r²SCAN on r²SCAN+rVV10 geometries predicts that the adsorbed product of the step O-H* + WF6 → O-WF5* + HF on low-cristobalite SiO<sub>2</sub> (101) facet terminated by single silanols at 4.9/nm² (coverage 0.61 per nm²) (remark: the product may have lower forms) has a shift of the vacuum level by the adsorbate (relative to the adsorbate-free surface) of 0.22 eV.